{"compound": "tetragonal AsGaPd5", "space_group": "P4/mmm", "system": "crystal structure from r2SCAN", "method": "DFT (r2SCAN)", "specific Sharvin conductance, (001) plane [×10¹⁵ S/m²]": 0.228, "specific Sharvin conductance, (100) plane [×10¹⁵ S/m²]": 0.188, "specific Sharvin conductance, (110) plane [×10¹⁵ S/m²]": 0.196, "specific Sharvin conductance, (101) plane [×10¹⁵ S/m²]": 0.197, "specific Sharvin conductance, (111) plane [×10¹⁵ S/m²]": 0.194}
{"compound": "a-Ga-Zn-O (cation ratio Ga:Zn = 5:1)", "system": "O atom (bonded to 3 Ga; 3.79 Å from the defect) at an O vacancy holding one H (charge +1; as H on metal; the missing O was bonded to 3 Ga; nearest metals Ga at 1.8 Å, Ga at 2.0 Å, Ga at 2.0 Å, Zn at 3.2 Å and Ga at 3.4 Å)", "method": "DFT (r2SCAN)", "remark": "such values missed their lab check; a learned potential made the glass; includes a lasting rearrangement of the glass", "oxygen-17 quadrupolar coupling C_Q [MHz]": 6.37, "asymmetry parameter of the nuclear quadrupole interaction": 0.29}
{"compound": "amorphous multicomponent oxide with In, Ga and Zn cations in a mole ratio of 4:1:1", "system": "O atom (bonded to 4 In; 2.90 Å from the defect) at an O vacancy holding two H (charge +2; as one H on metal and a hydroxyl; the missing O was bonded to 3 In and 1 Zn; nearest metals Zn at 1.9 Å, In at 2.1 Å, In at 2.2 Å, In at 2.4 Å and In at 3.6 Å)", "method": "HSE06 on r²SCAN geometries", "remark": "such values missed their lab check; a learned potential made the glass", "oxygen-17 quadrupolar coupling C_Q [MHz]": 1.45}
{"compound": "a-InGaZnO4 (cooling rate 270 K/ps)", "system": "In atom (bonded to 4 O; to 5 O without the defect; 2.53 Å from the defect) at an O vacancy (charge +2; the missing O was bonded to 2 In and 2 Zn; nearest metals Zn at 1.6 Å, Zn at 1.9 Å, In at 2.5 Å, In at 2.6 Å and Ga at 3.0 Å)", "method": "LAK on r²SCAN geometries", "remark": "such values missed their lab check, which had only other elements; a learned potential made the glass; includes a lasting rearrangement of the glass", "C_Q(¹¹⁵In) [MHz]": 233}
{"compound": "gaseous chlorodiethylaluminium (AlEt2Cl)", "system": "Cl atom (bonded to Al), isolated, in vacuum", "method": "RPBE ΔSCF on r²SCAN+rVV10 geometries", "remark": "its lab check passed, but lacked some of these elements", "Cl 2p3/2 core ionization energy (vacuum-level reference, calibrated using one measured peak) [eV]": 205.17, "EB(Cl 2p3/2) − EB(Cl 2p3/2, Cl bonded to H in HCl gas) [eV]": -2.22}
{"compound": "N_O in amorphous In-Ga-Zn-O (In:Ga:Zn = 4:2:3)", "system": "Fermi energy at the conduction band edge, ½N2 and ½O2 reference states, O site formerly bound to Ga (1.80 Å), Zn (1.89 Å), In (2.14 Å)", "method": "hybrid DFT (HSE06)", "remark": "a learned potential made the glass; not checked against measurements, and a related check on crystals missed; one site in one model", "E_f (q = +1) [eV]": 5.62, "E_f (q = -1) [eV]": 3.82}
{"compound": "hexagonal tungsten carbide (WC)", "space_group": "P-6m2", "system": "freestanding [2-1-10]-oriented nanowire, 1.54 nm in diameter,, 52-atom W26C26 repeat unit, axial transport at 300 K", "method": "PBEsol on rescaled r²SCAN geometries", "remark": "not checked against measurements; functionals differ widely on its moments; its moments gain little, and may vanish with more k-points; the k-mesh may miscount a channel", "ballistic conductance [G₀]": 11.6, "ballistic conductance per unit cross-sectional area [×10¹⁵ S/m²]": 0.488, "conductance per unit cross section relative to bulk in the ballistic limit": 1.61, "conductivity ratio σ/σ_bulk assuming equal, constant relaxation times": 1.27}
{"compound": "NiF2* on the Ni-terminated δ-Ni2Si(100) surface (axes b < a < c)", "method": "r²SCAN+rVV10//rev-vdW-DF2", "remark": "the same calculation in rev-vdW-DF2 missed its lab check on binding energies; a pose with a barely broken bond is lower; some starts fell apart, so it may be short-lived", "ΔG_ads (harmonic approximation, 200 °C, 10 Pa) [eV]": -1.56, "ΔG_ads (harmonic approximation, 300 °C, 10 Pa) [eV]": -1.31, "ΔG_ads (harmonic approximation, 400 °C, 10 Pa) [eV]": -1.05}
{"compound": "amorphous Al2O3 film surface with an areal OH density of 7.2/nm²", "system": "reaction O-H* + GaMe3 → O-GaMe2* + CH4 (GaMe3 = trimethylgallium) at a full inhibitor layer of (dimethylamino)trimethylsilane (bound by SiMe3(NMe2) + H* → SiC3H9* + C2H7N; 2.7 per nm²), at a gas pressure of 10 Pa, in a 1.11 nm² simulation cell", "method": "transition-state theory on optB88-vdW//r²SCAN+rVV10", "remark": "not checked against measurements; one patch of a glass that a learned potential made; the slab has a lower form; with estimated vibrations", "Arrhenius activation energy Ea with the adsorbed state as initial state, T = 250 °C [eV]": 0.90, "log10 of the surface reaction rate constant relative to the adsorbed state, k in s⁻¹, T = 250 °C": 1.3, "log10(k_−1/s⁻¹) for the reverse step at 250 °C": -6.0, "Arrhenius activation energy for desorption of the gaseous product at 250 °C [eV]": 0.11, "base-10 logarithm of the product desorption rate constant in s⁻¹ at 250 °C": 11.4, "log10 of the reactive sticking coefficient at 250 °C": -8.6}
{"compound": "clean TiN(100) surface", "system": "ordered monolayer of the thiol C8H18S (R-SH → RS* + ½ H2, R = octyl), areal density 3.74 nm⁻², 1-molecule supercell", "method": "rev-vdW-DF2", "remark": "this kind of calculation missed its lab check", "film thickness from the topmost atom of the uncoated substrate to the topmost atom of the monolayer, ignoring hydrogen [Å]": 9.3}
{"compound": "gas-phase negative ion formation via e⁻ + TaH5 → TaH4⁻ + H", "method": "ωB97M-V//ωB97X-D3(BJ)", "remark": "not checked against measurements", "reaction threshold energy from thermochemistry at 0 K [eV]": 1.34}
{"compound": "Si substituting for Al at the coincidence interface of NiAl(110) with Si-terminated 3C-SiC(111)", "system": "Γ = 1/1.16 atoms/nm², 10:14 interface supercell, twisted by 10.9°, SiC lattice strained 1.4% and -0.6%", "method": "DFT (r2SCAN)", "remark": "not checked against measurements; an idealized interface, with no sites tried inside the SiC", "E_seg,min (from a substitutional site in bulk NiAl, negative if bound) [eV]": -0.55}
{"compound": "the reaction CH3CH(CH3)NC(CH3)NC(CH2)CH3* → CH3CH(CH3)NC(CH3)NC(CH2)CH2* + H* on Cu(111)", "method": "optB88-vdW//rev-vdW-DF2", "remark": "the same calculation in rev-vdW-DF2 missed its lab check", "ETS − EIS, with the adsorbed reactant as initial state [eV]": 1.12}
{"compound": "CoAl", "space_group": "Pm-3m", "system": "free-standing 0.85 nm diameter [110] nanowire, 20 atoms per repeat, as Al10Co10, 300 K, current along the wire", "method": "RPBE on rescaled PBEsol geometries", "remark": "not checked against measurements", "Sharvin conductance at a Fermi-level offset of -0.2 eV [G₀]": 3.95, "Sharvin conductance at a Fermi-level offset of -0.1 eV [G₀]": 4.89, "Sharvin conductance at a Fermi-level offset of +0.1 eV [G₀]": 4.58, "Sharvin conductance at a Fermi-level offset of +0.2 eV [G₀]": 4.58}
{"compound": "the reaction NH2* → NH* + H* on Co/Si-terminated CoSi2(110)", "method": "RPBE//rev-vdW-DF2", "remark": "not checked against measurements", "surface reaction energy ΔE, each adsorbate in its own cell [eV]": 0.18}
{"compound": "the aqueous oxidation of the Si-Si bond of Si(SiH3)(NH2)(OH)-SiH3 (a cluster model of silicon with nitrogen) by peracetic acid", "system": "3 further explicit waters, etchant at 1 mol/L, multistep oxidation", "method": "ωB97M-V/C-PCM//B3LYP-D4", "remark": "this method missed its lab check", "effective activation Gibbs energy at 25 °C (maximum rise above the lowest preceding minimum, reactants included) [kJ mol⁻¹]": 51.4, "log10 of the pseudo-first-order Eyring rate constant per bond in s⁻¹ at 25 °C and 1 mol/L etchant": 3.8}
{"compound": "isolated neutral Al–Ar atom pair", "system": "lowest-energy spin-unrestricted solution found", "method": "scalar-relativistic r²SCAN", "⟨S²⟩(R = 0.4 Å)": 0.77, "⟨S²⟩(R = 0.45 Å)": 3.76, "⟨S²⟩(R = 0.5 Å)": 3.76, "⟨S²⟩(R = 0.6 Å)": 0.75, "⟨S²⟩(R = 0.7 Å)": 0.75, "⟨S²⟩(R = 0.8 Å)": 0.75}
{"compound": "wurtzite aluminum nitride", "space_group": "P63mc", "system": "Y–H defect pair (Y_{Al}–H_{i}), lowest-energy configuration for each charge state", "method": "hybrid DFT (HSE06)", "remark": "not checked against measurements", "min eig(Pij), elastic dipole tensor, q = -1, EF − E_VBM = 0 (positive for expansion) [eV]": 13.9, "second-largest principal value of the elastic dipole tensor Pij at q = -1 with the Fermi level at the valence band edge (positive sign for expansion) [eV]": 22.6, "most positive principal value of the elastic dipole tensor for charge state -1, Fermi level pinned at the VBM (positive for an expansive defect) [eV]": 29.1}
{"compound": "rutile TiO2 codoped with 1 Sr_Ti and 2 Ta_Ti per 8 f.u.", "system": "Cm symmetry, lowest in energy of the configurations tested, zero-stress cell, axes as in ideal rutile (a ≤ b), single domain at constant strain and 0 K", "method": "r²SCAN+rVV10 with PBEsol's Born charges and ε∞", "remark": "this method missed its lab check; the cell is polar, so this may be a frozen ferroelectric's response; undoped rutile TiO2 comes out much too soft", "mean static relative permittivity": 38.8, "εs along a": 37.9, "static dielectric tensor component εbb": 37.9, "εc(0)": 40.7}
{"compound": "amorphous multicomponent oxide with In, Ga and Zn cations in a mole ratio of 10:1:1", "system": "O atom (bonded to 4 In at 2.09 to 2.25 Å), pristine, quenched model 3", "method": "r²SCAN with semicore states", "remark": "such values missed their lab check; a learned potential made the glass", "oxygen-17 quadrupolar coupling C_Q [MHz]": -2.81}
{"compound": "amorphous SiO2 film surface with an areal OH density of 4.1/nm²", "system": "bis(ethylcyclopentadienyl)ruthenium adsorbed on a full inhibitor layer of (3-aminopropyl)triethoxysilane (bound by APTES + H* → SiC7H18NO2* + C2H6O; 1.4 per nm²), less one molecule per cell,, slab cell with a surface area of 1.45 nm²", "method": "transition-state theory on HSE06-D3(BJ)//r²SCAN+rVV10", "remark": "not checked against measurements; one patch of a glass that a learned potential made; the slab has a lower form; with estimated vibrations", "Ea(molecular desorption, 250 °C) in the Arrhenius rate law [eV]": 1.12, "log10 k_des (k_des in s⁻¹) for desorption of the intact molecule at 150 °C": 4.9, "log10 k_des (k_des in s⁻¹) for desorption of the intact molecule at 250 °C": 7.5, "log10 k_des (k_des in s⁻¹) for desorption of the intact molecule at 350 °C": 9.2}
{"compound": "amorphous In-Ga-Zn oxide (In:Ga:Zn = 3:1:2)", "system": "O atom (bonded to 3 In at 2.06 to 2.14 Å), defect-free, quenched sample 1", "method": "LAK on r²SCAN geometries", "remark": "such values missed their lab check; a learned potential made the glass", "oxygen-17 quadrupolar coupling C_Q [MHz]": 4.51}
{"compound": "Ta at the W site of a free-standing 2H-phase Janus WSSe monolayer", "method": "r²SCAN+rVV10+SOC", "remark": "a carrier spreads over the cell; such values missed their lab check", "(−/0) charge transition level above the VBM [eV]": 0.41, "(−/0) charge transition level below the CBM [eV]": 1.17, "(0/-1) charge transition level relative to the vacuum level [eV]": -5.02}
{"compound": "tetragonal Ag5RbSe3", "space_group": "P4/nbm", "system": "crystal structure from r2SCAN", "method": "LAK", "remark": "its Fermi surface is small, so slight doping could change this greatly", "ρ₀λ product along a (constant mean free path approximation) [×10⁻¹⁶ Ω m²]": 1370, "(ρ₀λ)_c, constant mean free path [×10⁻¹⁶ Ω m²]": 2120, "ρλ product (constant mean free path, from the direction-averaged conductivity) [×10⁻¹⁶ Ω m²]": 1550}
{"compound": "Si-terminated tetragonal WSi2(112) with an adlayer of I atoms", "system": "lateral cell area: 1.24 nm²", "method": "optB88-vdW//rev-vdW-DF2", "remark": "not checked against measurements; the surface itself rearranges", "ΔEf per adsorbate at 5.6 nm^-2 vs. I2(g), mean [eV]": -1.44, "ΔEf per adsorbate at 6.4 nm^-2 vs. I2(g), mean [eV]": -1.31, "ΔEf per adsorbate at 7.2 nm^-2 vs. I2(g), mean [eV]": -1.22, "ΔEf per adsorbate at 8.0 nm^-2 vs. I2(g), mean [eV]": -1.10, "ΔEf per adsorbate at 8.8 nm^-2 vs. I2(g), mean [eV]": -0.89, "ΔEf per adsorbate at 9.6 nm^-2 vs. I2(g), mean [eV]": -0.72}
{"compound": "diamond (carbon)", "system": "Al_{i} diffusion, path: the lowest for long-range travel, charge +3", "method": "DFT (PBEsol)", "migration energy barrier [eV]": 1.80}
{"compound": "Σ33 (714)[11-2] symmetric tilt grain boundary in CsCl-type IrAl", "method": "DFT (r2SCAN)", "remark": "not checked against measurements", "grain-boundary energy γGB [J m-2]": 1.593, "excess volume divided by interface area, δV [Å]": 0.50}
{"compound": "beta-silicon nitride", "system": "Mg–P defect pair (Mg_{Si}–P_{Si}), charge -1, C1 symmetry, local vibrational mode: the highest of 4 found about its light atoms, mostly of atoms other than the defect's P", "method": "PBEsol at r²SCAN's lattice", "remark": "further local modes may be missing", "harmonic frequency ω [cm-1]": 1199}
{"compound": "W (110), bare", "system": "reaction [C3H7O]* + HfCp(NMe2)3 → NMe2* + [C3H7O]Hf(C5H5)(NMe2)2 (HfCp(NMe2)3 = (cyclopentadienyl)tris(dimethylamido)hafnium) at a full inhibitor layer of isopropanol (bound by iPrOH → C3H7O* + ½ H2; 4.0 per nm²), slab cell with a surface area of 1.48 nm²", "method": "r²SCAN+rVV10", "remark": "not checked against measurements; a structure isn't fully relaxed; an inhibitor lifts off the surface, over an unknown barrier; from a constrained structure, not a true saddle; the true top may be higher", "transition-state energy relative to the separated reactants [eV]": 1.86, "surface reaction barrier starting from the adsorbed state [eV]": 2.65}
{"compound": "the reaction cyclo[C(CHCH3)CHCHCHCH]* + O* → cyclo[C(CHCH2)CHCHCHCH]* + OH* on Ir(211)", "method": "RPBE//rev-vdW-DF2", "activation energy relative to the separately adsorbed reactants [eV]": 1.26}
{"compound": "carbon substituting for selenium in a free-standing black-phosphorus-like puckered SnSe monolayer", "method": "hybrid DFT (HSE06)", "remark": "an unsure charge correction; a charge is only barely stable; such values missed their lab check", "(0/2+) charge transition level above the VBM [eV]": 0.06, "(0/2+) charge transition level below the CBM [eV]": 1.54, "(+2/0) charge transition level relative to the vacuum level [eV]": -4.71}
{"compound": "reaction Sn(SiH3)2(g) → Sn(SiH3)(g) + SiH3(g)", "method": "r²SCAN-D4//ωB97X-D3(BJ)", "remark": "not checked against measurements", "bond dissociation energy at 0 K [eV]": 2.07}